DFT results

V_In near the HfO2/In-terminated InAs(001) interface, 3.5 Å into the InAs from interface 2, the lower cation-terminated (001) face of InAs against HfO2, at a site bonded to 4 As by HSE06 (remark: one site in one model; one charge is only metastable; a nearby site is lower; a lower state of another sort isn't counted; not converged with the cell's size; this method missed its lab check) => -1/-3 CTL relative to the InAs VBM 0.73 eV, Ec − E(-1/-3), InAs -0.49 eV, Fermi level above the amorphous HfO2 VBM at which charge states -1 and -3 have equal formation energy 2.85 eV, E_CBM(a-HfO2) − ε(-1/-3) 2.70 eV